Computed values

Formula	Space group	System	Theory	Remark	Highest-frequency Γ mode without LO–TO splitting [cm⁻¹]
trigonal CdHgSTe	P3m1, trigonal	-0.5% (0001) biaxial strain	vdW-DF-C09	without LO-TO splitting	267
K3RbCr2O8	P-3m1	-	GGA-PBE	doubtful; without LO-TO splitting	948